Simulation summary

formula, system, method, remark, "log10 of the probability of reaction per impinging gas molecule at 300 °C, provided the layer does not block it"
dissociation of adsorbed N2H4 into adsorbed NH2NH and H on Mo(110) with 1.7 preadsorbed ethylbenzene molecules per nm², "1.75 nm² cell, PhEt: ethylbenzene", harmonic transition-state theory on RPBE//rev-vdW-DF2, the search may have missed a lower arrangement of the layer; any barrier to entering the layer is left out, -4.1
reaction Ru(EtCp)(dmpd)* → Ru(cyclo[C(CHCH3)CHCHCHCH])(dmpd)* + H* on Ru(0001) precovered with 1.3 (EtCp) per nm², "1.59 nm² cell, dmpd: 2,4-dimethylpentadienyl", harmonic transition-state theory on RPBE//rev-vdW-DF2, "any barrier to entering the layer is left out; may be too fast, as any rise to the separated fragments isn't counted", -19.3